compound  case  theory  remark  stable charge state at the VBM of amorphous InGa3Zn2O8 [e]  equilibrium defect charge in the n-type limit, EF = EC of amorphous InGa3Zn2O8 [e]
C on O's site near the interface of amorphous HfO2 on amorphous InGa3Zn2O8  0.1 Å into the amorphous HfO2 from interface 1  TASK  one site in one model; shallow levels aren't counted; includes a wider rearrangement of the stack; its depth differs with its charge  6  2